Calculated properties

When CaNi4S2O6 (No. 164) is calculated with r²SCAN (remark: doubtful: the cell and its end members may not have kept one structure), the ΔE_mix vs. R-3m CaNi4O8 and R-3m CaNi4S8 is 52.45 meV/atom.